{"compound": "monoclinic PrAl3(BO3)4(11-1) surface", "system": "O termination above 2 O, from the bulk band edges", "method": "r2SCAN", "remark": "4f levels left out", "ionization potential (IP) [eV]": 7.41}